Simulation summary

r2SCAN+rVV10//rev-vdW-DF2 run on reaction AlH2* + CuCl* → AlH2Cl* + Cu* on Cu(111) (remark: this method puts whole depositions too far uphill) finished: ΔE_rxn (species adsorbed separately) = -0.35 eV